formula & space group & functional & result \\
\hline
Cs$_{3}$SbO$_{4}$ & Pnma & r²SCAN+rVV10 & O 2p orbital occupancy per atom 5.1; centroid of the occupied O 2p PDOS (E$_{VBM}$ = 0) -0.96 eV \\
Sr$_{3}$Cu$_{2}$Au$_{4}$ & C2/m & r2SCAN & optical reflectivity R at 450 nm 44 %; optical reflectivity R at 550 nm 45 %; optical reflectivity R at 633 nm 48 %; optical reflectivity R at 650 nm 47 % \\
CsAtF & I4/mmm & r²SCAN shifted to the HSE06 gap+SOC & computed absorption onset relative to the band gap 0.52 eV; direct-transition absorption onset at α = 10 × 10⁴ cm⁻¹ 3.29 eV; optical absorption coefficient for vertical transitions at a wavelength of 589 nm 0.71 per μm; ideal solar conversion efficiency of a 0.5 micron thick PV cell without phonon-assisted absorption 18.0 % \\
Mg(BF$_{4}$)F & C2/c & HSE06 & computed minimum direct band gap 9.96 eV; computed band gap including spin-orbit coupling 9.92 eV \\
VO(AsO$_{4}$) & Pna2$_{1}$ & r2SCAN & shortest V–O bond length 1.62 Å; shortest As–O bond length 1.64 Å \\
PaNiBN & P4/nmm & r2SCAN & B 2p orbital occupancy per atom 2.2; B 2p-band center vs. E$_{F}$ (occupied states) -4.34 eV; N 2p orbital occupancy per atom 3.7; N 2p-band center vs. E$_{F}$ (occupied states) -5.35 eV \\
Sr2Zn2Ga3 & C2/m & r2SCAN & electric field gradient (EFG) V$_{zz}$ at strontium nuclei -2.15 ×10²¹ V/m²; η of the EFG at Sr 0.81; Sr NQCC (absolute value) 15.9 MHz; highest ν$_{NQR}$(Sr) 2.50 MHz; electric field gradient (EFG) V$_{zz}$ at zinc nuclei 4.45 ×10²¹ V/m²; η of the EFG at Zn 0.92 \\
C$_{12}$H$_{16}$Br$_{2}$CuN$_{4}$O$_{2}$ & P$\bar{1}$ & r²SCAN+rVV10 & E$_{form}$ -0.2 eV per atom \\
Hg3NbF6 & P-31m & r²SCAN+rVV10 & ε′(633 nm) -5.6; imaginary dielectric function ε$_{2}$(633 nm) 0.92 \\
Mg4PdBi & C2/c & r2SCAN & Pd 4d partial density of states at the Fermi level per eV per Pd atom 0.082; Bi 6s partial density of states at the Fermi level per eV per Bi atom 0.019; Bi 6p partial density of states at the Fermi level per eV per Bi atom 0.30 \\
Ca4O3(OH)2 & P-3m1 & r²SCAN+rVV10 shifted to the HSE06 gap & ordinary index n$_{o}$ at 589 nm (E ⊥ c) 1.77; index of refraction along c at a wavelength of 589 nm 1.76 \\
Mg$_{2}$Pd$_{3}$Au$_{4}$ & C2/m & r2SCAN & elastic stiffness C46 -1.4 GPa \\
Cu4O(PO4)2 & P-1 & r2SCAN & electron density-of-states effective mass 7.3 m_0; effective DOS N$_{c}$ (T = 300 K) 4.9e+20 cm⁻³; E(next same-spin CB) − E(lowest CB) 0.00 eV; hole effective mass m$_{h}$* 12 m_0; valence band DOS mass 9.5 m_0; effective density of states in the valence band at 300 K 7.4e+20 cm⁻³ \\
Ca$_{6}$Ga$_{2}$O & P2$_{1}$/c & r2SCAN & elastic stiffness C11 62.8 GPa; elastic stiffness C12 19.8 GPa; elastic stiffness C13 32.4 GPa; elastic stiffness C22 35.4 GPa; elastic stiffness C23 17.5 GPa; elastic stiffness C33 47.2 GPa \\
Ni12CuB5 & Immm & r2SCAN & electric field gradient (EFG) V$_{zz}$ at copper nuclei -1.21 ×10²¹ V/m²; η of the EFG at Cu 0.55; Cu NQCC (absolute value) 6.46 MHz; highest ν$_{NQR}$(Cu) 3.39 MHz \\
Ba2Pt4Sn3Bi & P-4m2 & r2SCAN & worst-axis resistivity scaling figure of merit ρ$_{0}$ × λ 65.7 ×10⁻¹⁶ Ω m² \\
C$_{16}$H$_{11}$ClO$_{2}$ & P$\bar{1}$ & r²SCAN+rVV10 & C 2p orbital occupancy per atom 2.7; centroid of the occupied C 2p PDOS (E$_{VBM}$ = 0) -4.88 eV; H 1s orbital occupancy per atom 0.7; centroid of the occupied H 1s PDOS (E$_{VBM}$ = 0) -5.69 eV; O 2p orbital occupancy per atom 4.5; centroid of the occupied O 2p PDOS (E$_{VBM}$ = 0) -4.39 eV \\
Fe(H$_{2}$PO$_{2}$)$_{3}$ & R$\bar{3}$ & r²SCAN+rVV10 & mean Bader effective charge Q$_{B}$ of Fe 2.01 e; mean Bader effective charge Q$_{B}$ of H -0.56 e; mean Bader effective charge Q$_{B}$ of P 3.42 e; mean Bader effective charge Q$_{B}$ of O -1.49 e \\
K$_{4}$La$_{3}$YS$_{8}$ & R$\bar{3}$m & r²SCAN+rVV10 shifted to the HSE06 gap & direct-transition absorption onset at α = 1 × 10⁴ cm⁻¹ 3.66 eV; computed absorption onset relative to the band gap 0.30 eV; direct-transition absorption onset at α = 10 × 10⁴ cm⁻¹ 3.86 eV; optical absorption coefficient for vertical transitions at a wavelength of 589 nm 0.00 per μm; ideal solar conversion efficiency of a 0.5 micron thick PV cell without phonon-assisted absorption 0.7 % \\
Sr$_{4}$PtN & C2/c & r2SCAN & elastic stiffness C46 2.0 GPa \\
K2GaTiCl6 & P-1 & HSE06 & computed E$_{g}$ 2.7 eV \\
C$_{12}$H$_{12}$N$_{2}$O$_{8}$U & P$\bar{1}$ & r²SCAN+SOC & valence-band spin splitting 0.00 meV; valence-band spin-splitting constant 0.00 eV Å; conduction-band spin splitting 0.00 meV; conduction-band spin-splitting coefficient α 0.00 eV Å \\
Y$_{5}$In & Cm & r2SCAN & Y 4d orbital occupancy per atom 2.0; Y 4d-band center vs. E$_{F}$ (occupied states) -1.01 eV; In 5s orbital occupancy per atom 1.2; In 5s-band center vs. E$_{F}$ (occupied states) -5.58 eV; In 5p orbital occupancy per atom 2.4; In 5p-band center vs. E$_{F}$ (occupied states) -1.76 eV \\
TlMnFeCl$_{6}$ & P312 & r²SCAN+U+rVV10 & computed minimum direct band gap 1.42 eV; computed band gap including spin-orbit coupling 1.34 eV \\